DFT results

[Mn(C6H5O2)(H2O)4]⁺(aq), octahedral, sextet, ligand bound by 1 phenolic O and 1 phenolic OH, protonated at coordinated phenolic O; ligand, in any protonation state: catecholate | B3LYP-D4/C-PCM with no outer waters | r(O–H) for the most positive H 0.971 Å | ZPE correction 505.6 kJ/mol | co-ordination number of the manganese centre 6
aqueous [Mn(C2O4)2(H2O)2]²⁻ ion, distorted octahedral, sextet, ligand bound by 4 carboxyl O; ligand, in any protonation state: oxalate | B3LYP-D4/C-PCM with no outer waters | r(O–H) for the most positive H 0.971 Å | ZPE correction 259.2 kJ/mol | co-ordination number of the manganese centre 6
[Zr(C2H4NO2)(C2H5NO2)(OH)(H2O)3]²⁺(aq), pentagonal bipyramidal, singlet, ligand bound by 1 amine N and 2 carboxyl O, protonated at amine N; ligand, in any protonation state: glycinate | B3LYP-D4/C-PCM with no outer waters | r(O–H) for the most positive H 0.972 Å | ZPE correction 634.7 kJ/mol | co-ordination number of the zirconium centre 7
aqueous-phase [Sc(C10H12N2O8)(H2O)]−, distorted pentagonal bipyramidal, singlet, ligand bound by 2 amine N and 4 carboxyl O; ligand, in any protonation state: ethylenediaminetetraacetate | B3LYP-D4/C-PCM with no outer waters | r(O–H) for the most positive H 0.970 Å | ZPE correction 690.3 kJ/mol | co-ordination number of the scandium centre 7
aqueous [WCl2(OH)4]²⁻ ion, octahedral triplet, two unpaired electrons | B3LYP-D4/C-PCM with no outer waters | r(O–H) for the most positive H 0.969 Å | ZPE correction 139.8 kJ/mol | co-ordination number of the tungsten centre 6